## CdHgZn5Te7 (space group R3m), neutral Hg-on-Zn antisite (site 1 of 5), 42-atom cell, from the pure elements
r²SCAN results
formation energy: 0.7 eV

## CaB2NbO6 (space group R-3), neutral B vacancy, 40-atom cell, from the pure elements
r²SCAN-L results
remark: doubtful: it includes the strain energy of another functional's geometry
formation energy: -0.8 eV

## Hf2RhAl3 (space group R-3m), neutral Al-on-Rh antisite (Al_Rh), pure-element reservoirs, 24-atom supercell
optB86b-vdW results
remark: doubtful: it includes the strain energy of another functional's geometry
formation energy: 1.3 eV

## TiRh2Si (space group I4/mmm), neutral Ti-on-Rh antisite (Ti_Rh), pure-element reservoirs, 32-atom supercell
r²SCAN results
formation energy: 1.0 eV